Calculated properties

CdAl4As4Se in R3m by DD-RSH-CAM with spin-orbit coupling => calculated energy band gap 2.32 eV
Sc3Rh4Al in P4/mmm by DFT-r2SCAN => shear modulus 72 GPa, elastic modulus (E) 189 GPa
W2B in I4/mcm by DFT-r2SCAN => signed spin polarisation of the current (majority +, minority −) 0.00 %, minimum plasma frequency over all directions 5.87 eV, largest plasma energy ħω_p along any direction 6.36 eV, ρ × λ 8.6 10⁻¹⁶ Ω m², ρλ along the best axis 7.8 10⁻¹⁶ Ω m², worst-axis ρλ product 9.1 10⁻¹⁶ Ω m²
KAgSe in P4/nmm by strained cells' levels (r2SCAN, without spin-orbit coupling) => valence-band deformation potential 1.3 eV
Ti5InSb2 in I4/mcm by DFT-r2SCAN => calculated energy band gap 0.00 eV
Cr5S8 in C2/m by DFT-r2SCAN => visible light transmission (VLT) at 10 nm film thickness 41 %, −ε1/ε2 at 633 nm 0.00, optical reflectance for 633 nm light 36 %, polarization-dependent reflectance difference (633 nm) 6 points, a* minus b* in the CIE L*a*b* colour space -0.6
VS4I in P-1 by r2SCAN+rVV10 => bulk modulus 18 GPa
Sc2AsTe in R-3m, wavelength: 633, thickness: 10 by r2SCAN, from the optical spectrum => intraband plasma energy ħω_p 3.73 eV
AlTa2O6 in P42/mnm by PBE0 => volume per atom 10.7 A^3/atom
Cd2SnSiAs4 in I-4 by Boltzmann equation in r2SCAN => lattice thermal conductivity anisotropy ratio κ_max/κ_min at 300 K (BTE, r2SCAN) 1.11, minimum over directions of the lattice thermal conductivity κl at 300 K from r2SCAN Boltzmann transport 5.67 W m-1 K-1, mean relative phonon linewidth at 300 K (r2SCAN) 1.2 %, orientation-averaged phonon thermal conductivity at 300 K from r²SCAN Boltzmann transport calculations 6.09 W m-1 K-1
CuMg2AlS4 in I-42m by DFT-r2SCAN => lattice thermal conductivity κa at 300 K from r2SCAN BTE calculations 6.04 W m-1 K-1, κ_lat,b (300 K, BTE, r2SCAN) 6.04 W m-1 K-1, c-axis lattice thermal conductivity at 300 K from the Boltzmann transport equation with r2SCAN 6.19 W m-1 K-1, phonon mean-free-path at a normalised accumulated thermal conductivity of 0.5 at 300 K (Peierls–Boltzmann equation, r²SCAN) 107.1 nm, average LTC at 300 K excluding isotope scattering, from r2SCAN Boltzmann transport calculations 6.15 W m-1 K-1, relative weight of four-phonon processes in the scattering of heat-conducting phonons at 300 K (r2SCAN Boltzmann transport) 13.6 %
YAlGe in Cmcm by DFT-r2SCAN => r2SCAN resistivity of a square wire of width 8 nm at 300 K 29.9 μΩ cm